Computed values

Tl3Tm2YS6 in C2/m
functional: r²SCAN+rVV10
mean atomic volume: 25.2 Å3/atom

La2NbIr3Ge4 in P-4m2
functional: r2SCAN
mean atomic volume: 19.4 Å3/atom